Task: estimate the r2SCAN on HSE06 geometries result for the hydrogen-magnesium pair (H_i–Mg_B) in h-boron nitride in No. 194 (at the measured lattice, charge -1, spin 1/2, about Cs symmetry, nucleus: B with 3 N at 1.48 to 1.51 Å, with the most spin) (remark: this charge is never the stable one; in a test radical the isotropic part was over 25% off the all-electron value).
Answer: isotropic ¹¹B hyperfine coupling a 104 MHz and axial ¹¹B hyperfine coupling b (A∥ = a + 2b) 27.0 MHz